First-principles data

We ran MACE-MPA-0 (machine-learned potential) on Sn5Pd4Co (P4/mmm) and found that its shear modulus (Hill average) is 11.91 GPa, its Young's modulus (Hill average) is 34.22 GPa, its elastic constant C11 is 122.4 GPa, its elastic constant C12 is 75.53 GPa, its elastic constant C13 is 75.93 GPa and its elastic constant C33 is 110.0 GPa.

We ran MACE-MPA-0 (machine-learned potential) on Sn2NiCu4Ag (Pmm2) and found that its shear modulus (Hill average) is 31.77 GPa, its Young's modulus (Hill average) is 86.20 GPa, its Poisson's ratio (Hill average) is 0.356, its longitudinal speed of sound in a polycrystal is 3.954 km/s, its transverse speed of sound in a polycrystal is 1.867 km/s and its elastic Debye temperature is 253.7 K.

When InIr7 (Fm-3m) is calculated with r²SCAN, the shear modulus (Hill average) is 176.0 GPa, the Young's modulus (Hill average) is 447.7 GPa, the elastic constant C11 is 504.7 GPa, the elastic constant C12 is 238.0 GPa, the elastic constant C44 is 212.0 GPa and the Poisson's ratio (Hill average) is 0.272.

We ran PET-OMat-S (machine-learned potential) on Mo3Zr (Fm-3m) and found that its shear modulus (Hill average) is 58.21 GPa, its Young's modulus (Hill average) is 158.8 GPa, its elastic constant C11 is 311.9 GPa, its elastic constant C12 is 135.9 GPa, its elastic constant C44 is 43.88 GPa and its Poisson's ratio (Hill average) is 0.364.

When Sn2Pd4Mg3 (P-3m1) is calculated with PET-MAD-S 1.6 (machine-learned potential), the shear modulus (Hill average) is 30.69 GPa, the Young's modulus (Hill average) is 83.18 GPa, the elastic constant C11 is 174.8 GPa, the elastic constant C12 is 70.32 GPa, the elastic constant C13 is 50.39 GPa and the elastic constant C33 is 170.1 GPa.

We ran PET-OMAD-S+D3(BJ) (machine-learned potential) on Ga4B3As7 (R3m) and found that its shear modulus (Hill average) is 50.33 GPa, its Young's modulus (Hill average) is 126.6 GPa, its elastic constant C11 is 150.9 GPa, its elastic constant C12 is 48.18 GPa, its elastic constant C13 is 48.22 GPa and its elastic constant C33 is 200.0 GPa.

When FeRuNaP2 (F222) (F222 ordering) is calculated with PET-OMat-S (machine-learned potential), the shear modulus (Hill average) is 63.54 GPa, the Young's modulus (Hill average) is 153.6 GPa, the highest zone-centre vibration of the computed cell is 428.8 cm⁻¹, the energy relative to the I-4m2 order is -14.67 meV/atom, the Poisson's ratio (Hill average) is 0.208 and the longitudinal speed of sound in a polycrystal is 5.631 km/s.

We ran SevenNet-l3i5 (machine-learned potential) on Ir6NbTi5 (Immm) and found that its shear modulus (Hill average) is 41.16 GPa, its Young's modulus (Hill average) is 116.6 GPa, its Poisson's ratio (Hill average) is 0.417, its longitudinal speed of sound in a polycrystal is 4.638 km/s, its transverse speed of sound in a polycrystal is 1.753 km/s and its elastic Debye temperature is 238.3 K.

We ran PET-OMat-S (machine-learned potential) on IrCr8 (I4/mmm) and found that its shear modulus (Hill average) is 99.85 GPa, its Young's modulus (Hill average) is 260.2 GPa, its elastic constant C11 is 364.6 GPa, its elastic constant C12 is 159.4 GPa, its elastic constant C13 is 133.0 GPa and its elastic constant C33 is 399.4 GPa.

When SnSe2 (tin diselenide) (R-3m) (keeping the ZrSe2 lattice) is calculated with rev-vdW-DF2, the shear modulus (Hill average) is 16.02 GPa, the Young's modulus (Hill average) is 41.35 GPa, the elastic constant C11 is 107.6 GPa, the elastic constant C12 is 33.42 GPa, the elastic constant C13 is 13.70 GPa and the elastic constant C33 is 28.14 GPa.

We ran PET-OMat-S (machine-learned potential) on Mo3C (Pnma) and found that its shear modulus (Hill average) is 94.79 GPa, its Young's modulus (Hill average) is 255.3 GPa, its Poisson's ratio (Hill average) is 0.347, its longitudinal speed of sound in a polycrystal is 6.458 km/s, its transverse speed of sound in a polycrystal is 3.128 km/s and its elastic Debye temperature is 446.9 K.

We ran PET-OMAD-S (machine-learned potential) on MoTa2Si5C8 (R3m) and found that its shear modulus (Hill average) is 93.41 GPa, its Young's modulus (Hill average) is 243.5 GPa, its elastic constant C11 is 369.5 GPa, its elastic constant C12 is 110.6 GPa, its elastic constant C13 is 119.5 GPa and its elastic constant C33 is 423.3 GPa.